DFT results

Si-doped m-Hf0.5Zr0.5O2 (P21/c), 6.25 cat% Si, polar-phase (001) in-plane lattice, ε∥ = -3%, this phase in its lowest-energy epitaxial orientation, single quasirandom Hf15Zr15Si2O64 supercell / LDA (remark: not checked against measurements; the monoclinic phase is strongly distorted) / shortest axis of the pseudocubic unit cell: 4.830 Å / length of the middle pseudocubic axis: 5.070 Å / longest pseudocubic lattice constant: 5.387 Å